Computed values

bare W(110) surface, reaction [C8H18O3P]H* + HfCl4 → [C8H18O3P]HfCl3* + HCl at a full inhibitor layer of octylphosphonic acid (bound by OctPO3H2 → PC8H18O3* + ½ H2; 5.4 per nm²), 1.48 nm² periodic slab, gas held at 10 Pa by transition-state theory on optB88-vdW//r²SCAN+rVV10 (remark: not checked against measurements; from a constrained structure, not a true saddle; the final products' energy is unknown; with estimated vibrations) -> log10(net TOF / s⁻¹) at 150 °C, without competing reactions -48.5, log10(net TOF / s⁻¹) at 250 °C, without competing reactions -39.5, log10(net TOF / s⁻¹) at 350 °C, without competing reactions -33.3
amorphous HfO2 film surface with an areal OH density of 6.7/nm², reaction O-H* + Hf(OiPr)4 → O-Hf(OiPr)3* + iPrOH (Hf(OiPr)4 = tetraisopropoxohafnium), 2.39 nm² periodic slab, gas held at 10 Pa by transition-state theory on r²SCAN+rVV10 (remark: this method missed its lab check on sticking probabilities; one patch of a glass that a learned potential made) -> log10(net TOF / s⁻¹) at 150 °C, without competing reactions -0.3, log10(net TOF / s⁻¹) at 250 °C, without competing reactions 3.0, log10(net TOF / s⁻¹) at 350 °C, without competing reactions 4.0, log10(net TOF / s⁻¹) at 450 °C, without competing reactions 4.0
amorphous SiO2 film surface with an areal OH density of 4.1/nm², reaction [C6H5O]* + Ru(tmm)(CO)3 → [C6H5O]Ru(tmm)(CO)2* + CO (Ru(tmm)(CO)3 = tricarbonyl(trimethylenemethane)ruthenium) at a full inhibitor layer of phenol (bound by phenol + OH* → C6H5O* + H2O; 4.1 per nm²), 1.45 nm² periodic slab, gas held at 10 Pa by transition-state theory on r²SCAN+rVV10 (remark: not checked against measurements; from a constrained structure, not a true saddle; one patch of a glass that a learned potential made; the final products' energy is unknown; the slab has a lower form; with estimated vibrations) -> log10(net TOF / s⁻¹) at 150 °C, without competing reactions -49.8, log10(net TOF / s⁻¹) at 250 °C, without competing reactions -40.6, log10(net TOF / s⁻¹) at 350 °C, without competing reactions -34.4
amorphous Al2O3 film surface with an areal OH density of 7.2/nm², reaction O-H* + MoO2(acac)2 → O-MoO2(acac)* + Hacac (MoO2(acac)2 = bis(acetylacetonato)dioxomolybdenum) at a full inhibitor layer of aniline (bound by aniline + OH* → C6H6N* + H2O; 4.5 per nm²), less one molecule per cell,, 1.11 nm² periodic slab, gas held at 10 Pa by transition-state theory on rev-vdW-DF2//r²SCAN+rVV10 (remark: not checked against measurements; a higher saddle may lie on the way; crowded by its periodic images; from a constrained structure, not a true saddle; one patch of a glass that a learned potential made; the slab has a lower form; the top may be a constrained point on the way into the layer; with estimated vibrations) -> log10(net TOF / s⁻¹) at 150 °C, without competing reactions -42.3, log10(net TOF / s⁻¹) at 250 °C, without competing reactions -35.1, log10(net TOF / s⁻¹) at 350 °C, without competing reactions -30.1
pristine (100) surface of TiN, reaction [C6H5N]H* + Y(MeCp)3 → [C6H5N]Y(MeCp)2* + MeCpH (Y(MeCp)3 = tris(methylcyclopentadienyl)yttrium) at a full inhibitor layer of aniline (bound by aniline → C6H6N* + ½ H2; 4.5 per nm²), 1.78 nm² periodic slab, gas held at 10 Pa by transition-state theory on optB88-vdW//r²SCAN+rVV10 (remark: not checked against measurements; from a constrained structure, not a true saddle; the final products' energy is unknown; with estimated vibrations) -> log10(net TOF / s⁻¹) at 150 °C, without competing reactions -57.9, log10(net TOF / s⁻¹) at 250 °C, without competing reactions -47.1, log10(net TOF / s⁻¹) at 350 °C, without competing reactions -39.7
bare Cu(111) surface, reaction HfCl4 → HfCl3* + Cl* at a full inhibitor layer of CF3C2H4SH (bound by CF3C2H4SH → C3H4SF3* + ½ H2; 6.1 per nm²), 1.48 nm² periodic slab, gas held at 10 Pa by transition-state theory on r²SCAN+rVV10 (remark: not checked against measurements; a higher saddle may lie on the way; a surface atom is drawn up, over an unknown barrier; an unconfirmed saddle; the product can fall back, so it assumes a further step that takes 1 s; with estimated vibrations) -> log10(net TOF / s⁻¹) at 150 °C, without competing reactions -45.0, log10(net TOF / s⁻¹) at 250 °C, without competing reactions -38.7, log10(net TOF / s⁻¹) at 350 °C, without competing reactions -34.4
(0001) face of ruthenium with atomic oxygen adsorbed in one of every four hcp hollows (2×2 periodicity), reaction [C6H6N]* + MoO2Cl2 → Cl* + [C6H6N]MoO2Cl* at a full inhibitor layer of aniline (bound by aniline → C6H6N* + ½ H2; 4.0 per nm²), 1.76 nm² periodic slab, gas held at 10 Pa by transition-state theory on r²SCAN+rVV10 (remark: not checked against measurements; from a constrained structure, not a true saddle; the product can fall back, so it assumes a further step that takes 1 s; with estimated vibrations) -> log10(net TOF / s⁻¹) at 250 °C, without competing reactions -19.4, log10(net TOF / s⁻¹) at 400 °C, without competing reactions -18.1, log10(net TOF / s⁻¹) at 550 °C, without competing reactions -17.2
amorphous MoO3 with 4.1 OH per nm² (a model of molybdenum's native oxide), reaction Ru(tmm)(CO)3 → Ru(tmm)(CO)2* + CO (Ru(tmm)(CO)3 = tricarbonyl(trimethylenemethane)ruthenium) at a full inhibitor layer of 3-hexyne (bound by hexyne + H* → C6H11*; 2.7 per nm²), less one molecule per cell,, 1.46 nm² cell, gas at 10 Pa by transition-state theory on optB88-vdW//r²SCAN+rVV10 (remark: not checked against measurements; an unconfirmed saddle; one patch of a glass that a learned potential made; with estimated vibrations) -> log10(net TOF / s⁻¹) at 250 °C, without competing reactions -8.9, log10(net TOF / s⁻¹) at 350 °C, without competing reactions -7.4